Computed values

At the DFT (PBEsol) level, Cu2SnSiAs4 in I-42m shows a density of states within about 0.4 eV of the Fermi energy of 0.376 states/eV per atom, a modulus of rigidity (Hill average) of 25.27 GPa, an isotropic Young's modulus in the Voigt–Reuss–Hill (VRH) scheme of 68.26 GPa, an elastic tensor component C11 of 93.20 GPa, an elastic tensor component C12 of 64.27 GPa and an elastic tensor component C13 of 64.90 GPa.
According to DFT (r2SCAN), Mo3NbTi4C4 in R3m has a density of states within about 0.4 eV of the Fermi energy of 0.753 states/eV per atom.
According to HISS, CuCdAu2Sc2 in I4/mmm has a density of states within about 0.4 eV of the Fermi energy of 0.182 states/eV per atom.
According to DFT (PBEsol), C1b RhMnSb has a density of states within about 0.4 eV of the Fermi energy of 0.619 states/eV per atom, a near-EF spin polarization of 21.20 % and a maximum site-projected spin moment of 3.430 μB.
According to vdW-DF-cx, Au3PdSc2 in P4mm has a density of states within about 0.4 eV of the Fermi energy of 0.443 states/eV per atom.
At the DFT (r2SCAN) level, Ag6Mg4SrBa in P6/mmm (+4.5% (10-10) biaxial strain) shows a density of states within about 0.4 eV of the Fermi energy of 0.451 states/eV per atom and a mean biaxial stress (tension positive) of 3.498 GPa.
According to r2SCAN+SOC, La2AuZnAg2 in Cm has a density of states within about 0.4 eV of the Fermi energy of 0.687 states/eV per atom.
According to DFT-LDA, RhMo2Nb2Ta in I4mm (at 16 GPa) has a density of states within about 0.4 eV of the Fermi energy of 0.663 states/eV per atom.
According to DFT (PBEsol), CuPdPtCr in F222 has a density of states within about 0.4 eV of the Fermi energy of 0.810 states/eV per atom, a near-EF spin polarization of 50.40 %, an ω_max(Γ) of the simulation cell of 259.3 1/cm and a maximum site-projected spin moment of 2.459 μB.
According to r2SCAN+SOC, Mo8NbTa in Cmmm has a density of states within about 0.4 eV of the Fermi energy of 0.477 states/eV per atom and a formation energy referenced to the I4/mmm phases of TaMo4 and NbMo4 of 0.278 meV/atom.
At the DFT (PBEsol) level, Cu4Ca4Sb3As in I4mm shows a density of states within about 0.4 eV of the Fermi energy of 0.156 states/eV per atom, a modulus of rigidity (Hill average) of 34.39 GPa, an isotropic Young's modulus in the Voigt–Reuss–Hill (VRH) scheme of 86.54 GPa, an ω_max(Γ) of the simulation cell of 215.3 1/cm, a formation energy referenced to the P4/nmm phases of CaCuAs and CaCuSb of 3.639 meV/atom and a Poisson's ratio (Voigt–Reuss–Hill average) of 0.258.
At the hybrid DFT (HSE06) level, NiFeMn2 in Pmm2 shows a density of states within about 0.4 eV of the Fermi energy of 0.622 states/eV per atom, an ω_max(Γ) of the simulation cell of 359.5 1/cm and a formation energy referenced to the Pmmn phases of MnFe and MnNi of -14.90 meV/atom.
According to TM, Pt2Ta2HfS10 in C2/m (+1.5% (100) biaxial strain) has a density of states within about 0.4 eV of the Fermi energy of 0.317 states/eV per atom.
At the OFR2 level, Ga2ZnInBa in F222 shows a density of states within about 0.4 eV of the Fermi energy of 0.323 states/eV per atom.
At the rev-vdW-DF2 level, GaBiSc2O in P4/mmm shows a density of states within about 0.4 eV of the Fermi energy of 0.679 states/eV per atom.
At the DFT (PBEsol) level, Ni9GaGe2 in P-3m1 shows a density of states within about 0.4 eV of the Fermi energy of 0.898 states/eV per atom, a near-EF spin polarization of -8.25 %, a modulus of rigidity (Hill average) of 97.06 GPa, an isotropic Young's modulus in the Voigt–Reuss–Hill (VRH) scheme of 253.1 GPa, an ω_max(Γ) of the simulation cell of 299.1 1/cm and a maximum site-projected spin moment of 0.083 μB.
At the vdW-DF2 level, Ru2ZrSc in I4/mmm shows a density of states within about 0.4 eV of the Fermi energy of 0.554 states/eV per atom.
At the GAM level, PbAl2Co2Si in Imma shows a density of states within about 0.4 eV of the Fermi energy of 0.454 states/eV per atom, a near-EF spin polarization of 2.00 % and a maximum site-projected spin moment of 0.602 μB.
According to DFT-LDA, Hg7Se4Te3 in R3m (remark: doubtful) has a density of states within about 0.4 eV of the Fermi energy of 0.455 states/eV per atom.
According to r2SCAN+D3(BJ)+SOC, InZrHfMg in P2/m has a density of states within about 0.4 eV of the Fermi energy of 0.764 states/eV per atom.
According to BLYP, Ba2Sr2Cd4Si3Ge in I4mm has a density of states within about 0.4 eV of the Fermi energy of 0.234 states/eV per atom.
At the LAK level, BiNi2In2Sb in P-4m2 shows a density of states within about 0.4 eV of the Fermi energy of 0.386 states/eV per atom.
According to vdW-DF-cx, tetragonal rutile VO2 has a density of states within about 0.4 eV of the Fermi energy of 0.538 states/eV per atom, a near-EF spin polarization of 76.60 % and a maximum site-projected spin moment of 1.002 μB.
At the DFT (PBEsol) level, Zn6Au3CdRh2 in I4mm shows a density of states within about 0.4 eV of the Fermi energy of 0.271 states/eV per atom, an ω_max(Γ) of the simulation cell of 239.2 1/cm and a formation energy referenced to the P4/mmm phases of RhAu2Zn3 and RhCd2Zn3 of -10.52 meV/atom.